Simulation summary

Within DFT (r2SCAN), the F_O-F_O associate in alpha-quartz germanium oxide in P3_121, trigonal (energetically preferred configuration in each charge state) (remark: the pair may not be bound; not checked against measurements) is found to have a lowest principal value of the force dipole tensor at defect charge q = +2, Fermi level at the top of the valence band (positive when it dilates the crystal) of -3.1 eV, a middle of the three eigenvalues of the elastic dipole P, charge state q = +2, Fermi level pinned at the VBM, P > 0 for expansion of 0.0 eV and a P_max(q = +2, EF = E_VBM), largest eigenvalue of the elastic dipole tensor (positive = expansion) of 2.2 eV.
Mg on Si's site next to O on C's site in 4H-SiC in P63mc (in its lowest form at each charge) was studied in DD-r2SCAN (remark: not checked against measurements), where its lowest principal value of the force dipole tensor at defect charge q = +1, Fermi level at the top of the valence band (positive when it dilates the crystal) equals 2.0 eV, its middle of the three eigenvalues of the elastic dipole P, charge state q = +1, Fermi level pinned at the VBM, P > 0 for expansion equals 4.7 eV and its P_max(q = +1, EF = E_VBM), largest eigenvalue of the elastic dipole tensor (positive = expansion) equals 11.4 eV.